1. ottemannite (ditin trisulfide), ε_[010] = +1%, uniaxial: PBEsol0 theoretical band gap E_g 1.91 eV; vs experiment: unstrained Sn2S3 (Pnma): band gap 1.1 eV (single crystal, 300 K, indirect, XPS and IPES)
2. Rh2CuAl (P4mm): r2SCAN meta-GGA density of electronic states g(E) within roughly 0.2 eV on either side of the Fermi level 0.818 states/eV per atom, average electron speed at the Fermi level 3.182 10⁵ m/s, directionally averaged bare plasma frequency 4.716 eV, ab-plane unscreened plasma frequency 5.382 eV, Drude plasma energy ħω_p along the c axis 2.964 eV, ρ_0λ averaged over transport directions 8.747 10⁻¹⁶ Ω m²
3. Ag2As (P4/nmm): r2SCAN+rVV10 volume 18.4 Å3/atom
4. Sn5GeSiC (Pm): optB86b-vdW (remark: doubtful: it includes the strain energy of another functional's geometry) formation energy 0.38 eV per atom